First-principles data

When YRu2 [P63/mmc] is calculated with r2SCAN meta-GGA, the abs((N_↑ − N_↓)/(N_↑ + N_↓)) at EF is 11 %.

When Bi3Mo4O16 [Cc] is calculated with r2SCAN meta-GGA (remark: the magnetic order is undecided), the abs((N_↑ − N_↓)/(N_↑ + N_↓)) at EF is 56 % and the min(E_non-FM) − EFM is 3 meV per magnetic atom.

We ran r2SCAN meta-GGA on NiPd3 [P4/nmm] and found that its abs((N_↑ − N_↓)/(N_↑ + N_↓)) at EF is 64 % and its min(E_non-FM) − EFM is 24 meV per magnetic atom.

When Sc3C2 [C2/m] is calculated with r2SCAN meta-GGA (remark: the magnetic order is undecided), the abs((N_↑ − N_↓)/(N_↑ + N_↓)) at EF is 33 %.

When Cs3Na2Ti8O18 [C2/m] is calculated with r2SCAN meta-GGA (remark: the magnetic order is undecided), the abs((N_↑ − N_↓)/(N_↑ + N_↓)) at EF is 79 % and the min(E_non-FM) − EFM is -3 meV per magnetic atom.